First-principles data

| formula | system | functional | remark | result |
|---|---|---|---|---|
| α-quartz SiO<sub>2</sub>(0001) (9.7 geminal silanols nm⁻²) | reaction O-H* + AlMe3 → O-AlMe2* + CH4 (first ligand exchange), 1.44 nm² supercell | ωB97M-V//r²SCAN+rVV10 | r2SCAN+rVV10 missed its lab check on barriers | E<sub>a</sub> (relative to the adsorbed state) 0.80 eV; ΔE‡ measured from the infinitely separated reactants -0.19 eV; E<sub>b</sub>,rev referenced to the adsorbed products 1.96 eV; overall reaction barrier, maximum energy rise from any state to a subsequent state, including product desorption 0.80 eV |
| CH<sub>3</sub>-passivated Si(111) with one CH<sub>3</sub> per outermost Si atom | etch step (*Si)3Si(CH3) + HCl(g) → (*Si)3SiCl + CH4(g) (HCl replacing CH3), cell area 1.15 nm² | r²SCAN+rVV10 | this method missed its lab check on barriers; a lower path may exist | forward barrier from the adsorbed state 2.13 eV; transition-state energy minus the sum of the isolated reactant energies 1.98 eV; reverse activation barrier with respect to the adsorbed final state 3.39 eV; effective barrier (largest energy rise from an earlier to a later state along the pathway, including desorption) 2.13 eV |